DFT results

* rhombohedral NbVC (space group R3m): SCAN density of states within about 0.2 eV of the Fermi energy 0.812 states/eV per atom, Fermi velocity averaged over the Fermi surface 2.677 10⁵ m/s
* monoclinic GaIrMo$_{4}$Nb$_{2}$ (space group Pm): r2SCAN density of states within about 0.2 eV of the Fermi energy 1.038 states/eV per atom
* tetragonal Co$_{3}$GeAl$_{2}$ (space group P4/mmm): rSCAN density of states within about 0.2 eV of the Fermi energy 0.343 states/eV per atom, spin polarization P close to the Fermi level 50.73 %, max. atomic spin moment m$_{s}$ 0.717 μ_B
* InGa2AlP4 (space group C2/m), on the lattice of InGa2AlAs4: OFR2 density of states within about 0.2 eV of the Fermi energy 0.356 states/eV per atom
* L12 CuAu$_{3}$: LDA (VWN) (remark: doubtful) density of states within about 0.2 eV of the Fermi energy 0.331 states/eV per atom
* tetragonal PtPd$_{2}$Ta (space group P4/mmm): revTPSS density of states within about 0.2 eV of the Fermi energy 1.441 states/eV per atom, Fermi velocity averaged over the Fermi surface 2.236 10⁵ m/s
* tetragonal CuLaBaO$_{4}$ (space group I4mm), +3% (001) biaxial strain: r2SCAN density of states within about 0.2 eV of the Fermi energy 0.226 states/eV per atom, ΔE vs. the undeformed cell 12.17 meV atom⁻¹, avg. in-plane stress (+ = tension) 4.711 GPa
* tetragonal InRh$_{2}$Fe (space group P4/mmm), uniaxial strain ∥ [100]: -4.5%: r²SCAN+SOC density of states within about 0.2 eV of the Fermi energy 0.436 states/eV per atom, max. atomic spin moment m$_{s}$ 3.398 μ_B, largest absolute orbital contribution to an atom's magnetic moment 0.044 μ_B
* tetragonal Ni$_{2}$NbSi$_{2}$ (space group I4/mmm): r2SCAN density of states within about 0.2 eV of the Fermi energy 0.544 states/eV per atom, Drude ħω_p (rms average over x, y and z) 3.641 eV, unscreened plasma energy in the basal plane 3.304 eV, intraband plasma energy for polarisation parallel to the c axis 4.234 eV, direction-averaged resistivity scaling figure of merit (ρ$_{0λ}$) 14.57 10⁻¹⁶ Ω m², basal-plane ρλ 16.25 10⁻¹⁶ Ω m²
* tetragonal Au$_{2}$IrIn$_{3}$ (space group P4/mmm), constrained to the Mg$_{3}$IrAu$_{2}$ lattice: PBEsol density of states within about 0.2 eV of the Fermi energy 0.395 states/eV per atom
* hexagonal Hf$_{2}$GeN (space group P6$_{3}$/mmc), +2.4% (0001) biaxial strain: PBEsol density of states within about 0.2 eV of the Fermi energy 0.388 states/eV per atom, avg. in-plane stress (+ = tension) 4.949 GPa
* Pt5AgSi (space group P4/mmm): optB88-vdW density of states within about 0.2 eV of the Fermi energy 0.763 states/eV per atom
* tetragonal HfY$_{2}$O$_{3}$ (space group I4/mmm): rev-vdW-DF2 density of states within about 0.2 eV of the Fermi energy 0.450 states/eV per atom
* hexagonal Sr$_{2}$Zn$_{2}$GeSn (space group P$\bar{6}$m2): r2SCAN density of states within about 0.2 eV of the Fermi energy 0.215 states/eV per atom
* MgVFe4 (space group F-43m): SCAN (remark: doubtful) density of states within about 0.2 eV of the Fermi energy 0.397 states/eV per atom, spin polarization P close to the Fermi level -11.72 %, max. atomic spin moment m$_{s}$ 2.516 μ_B
* orthorhombic Cr$_{2}$TaN (space group Cmmm): HSE06 density of states within about 0.2 eV of the Fermi energy 0.488 states/eV per atom, Fermi velocity averaged over the Fermi surface 4.557 10⁵ m/s